First-principles data

CaZn₃O₄ (Amm2, no. 38), -1% biaxial strain parallel to (010)
functional: HSE06@PBE
calculated smallest direct gap: 2.980 eV

ScGa2AlO6 (Cm)
functional: DFT-PBE
calculated smallest direct gap: 3.293 eV

GeSn2N4 (P21/m)
functional: r2SCANh
calculated smallest direct gap: 1.694 eV

Sb₂SSeTe (R3m, no. 160), -0.75% biaxial strain parallel to (0001)
functional: GW (G₀W₀@PBE)
remark: doubtful: the step to a band edge, which was taken from another method's bands, may not hold here
calculated smallest direct gap: 0.315 eV